DFT results

r2SCAN gives YScHf2N4 (space group Imma) a shortest Hf–N distance of 2.23 Å, a shortest Sc–N distance of 2.33 Å and a shortest Y–N distance of 2.37 Å.
r2SCAN predicts that LaNi2SiH (space group Cmcm) has a shortest Ni–H distance of 1.91 Å, a shortest Ni–Si distance of 2.36 Å and a shortest La–H distance of 2.64 Å.
r2SCAN gives YCu2Ge (space group Cmcm) a smallest copper–copper separation d_min of 2.45 Å, a shortest Cu–Ge distance of 2.54 Å and a shortest Y–Cu distance of 2.91 Å.
r2SCAN gives V4W3Ru (space group Pmmm) a shortest V–Ru distance of 2.61 Å and a shortest V–W distance of 2.62 Å.